Computed values

compound, symmetry, theory, specific heat capacity at constant volume cV (T = 298 K) [J/(g K)]
CuBeGaSe3 (copper beryllium gallium selenide), Cm, r²SCAN, 0.356
magnesium telluride, R3m, r2SCAN+rVV10, 0.308
La2MgZnS5 (lanthanum magnesium zinc sulfide), Cmc21, r²SCAN, 0.392
CuGeO3, C2/m, r2SCAN+rVV10, 0.494
palladium dioxide, R-3m, r2SCAN+rVV10, 0.377
Rb2NaVF6, R-3m, r2SCAN+U, 0.616
AlGa2AsTe3, Cm, r2SCAN+rVV10, 0.263
EuI2, P21/c, r2SCAN+rVV10, 0.182
BaAg2GeS4, I222, r²SCAN, 0.334
Sr2CaO3 (strontium calcium oxide), P-3m1, r²SCAN, 0.501
Li3Ba2TaN4 (lithium barium tantalum nitride), C2/c, r²SCAN, 0.371
SnZn2SiN4, I-4, r²SCAN, 0.415
MgIn2TiO6 (magnesium indium titanium oxide), R3, r²SCAN, 0.481
Sm2O2CN2, P-3m1, r²SCAN, 0.344
CuMgVO4 (copper magnesium vanadium oxide), Cmcm, r²SCAN, 0.653
BABF, P63/m, r²SCAN, 0.528